First-principles data

At the r²SCAN with the RPA's correction level, the neutral Ti vacancy (V(Ti)) in TiNiIr₂ (No. 123) shows a titanium vacancy energy E_vac with the random-phase approximation (RPA) correction of 4.79 eV.